Simulation summary

| Compound | Space group | Case | Theory | Remark | Result |
|---|---|---|---|---|---|
| Cu4GaTe5 (copper gallium telluride) | Cm, #8 | - | BEEF-vdW | - | near-Fermi-level density of states (DOS, window half-width ≈ 0.4 eV) 0.536 states/eV per atom |
| W3MoCrN5 | P3m1 | Bi substituting for Mo, 1 in 4 | PBEsol | - | near-Fermi-level density of states (DOS, window half-width ≈ 0.4 eV) 0.548 states/eV per atom; spin polarisation in the vicinity of the Fermi level -0.64 %; net spin magnetisation per cell 0.492 μB; maximum site-projected spin moment 1.500 μB |
| HfTaVC2 | R3m | B substituting for C (next to 3 Ta and 3 V), 1 in 14 | r²SCAN+SOC | - | near-Fermi-level density of states (DOS, window half-width ≈ 0.4 eV) 0.462 states/eV per atom |
| Ca-Zn-In compound Ca4Zn3In | I4/mmm, #139 | neutral calcium vacancy defect (VCa), periodic cell with 32 atoms | r²SCAN | doubtful | near-Fermi-level density of states (DOS, window half-width ≈ 0.4 eV) 0.601 states/eV per atom |
| NiAs-type AlP | P63/mmc | Ir substituting for Al, 6.25% Ir | HSE06 | - | near-Fermi-level density of states (DOS, window half-width ≈ 0.4 eV) 0.086 states/eV per atom |
| TaMoS3Se | P-3m1, #164 | neutral sulfur vacancy defect (VS) (site 1 of 3), periodic cell with 36 atoms | HISS | - | near-Fermi-level density of states (DOS, window half-width ≈ 0.4 eV) 0.293 states/eV per atom |
| Au4In3SnSb4 (gold indium tin antimonide) | Cm, #8 | neutral tin-on-antimony antisite defect (SnSb) (site 2 of 4), periodic cell with 36 atoms | r²SCAN+SOC | - | near-Fermi-level density of states (DOS, window half-width ≈ 0.4 eV) 0.364 states/eV per atom |
| In3Ga3P2Sb4 | Cm, #8 | - | LDA | - | near-Fermi-level density of states (DOS, window half-width ≈ 0.4 eV) 0.125 states/eV per atom |
| La-Y-Ga compound LaY2Ga6 | P-31m, #162 | germanium replacing gallium (GeGa), substitution level 1/18 | PBEsol | - | near-Fermi-level density of states (DOS, window half-width ≈ 0.4 eV) 0.436 states/eV per atom |
| Sc-Ru-Ir compound Sc3Ru2Ir | P-3m1, #164 | - | MS-PBEl | - | near-Fermi-level density of states (DOS, window half-width ≈ 0.4 eV) 0.614 states/eV per atom |
| PtNi2Ag3O6 (platinum nickel silver oxide) | C2/m, #12 | - | r²SCAN+rVV10 | - | near-Fermi-level density of states (DOS, window half-width ≈ 0.4 eV) 0.328 states/eV per atom; spin polarisation in the vicinity of the Fermi level 89.15 %; maximum site-projected spin moment 1.373 μB |
| Sr2N2Cl | C2/c, #15 | - | HSE06 | - | near-Fermi-level density of states (DOS, window half-width ≈ 0.4 eV) 0.163 states/eV per atom |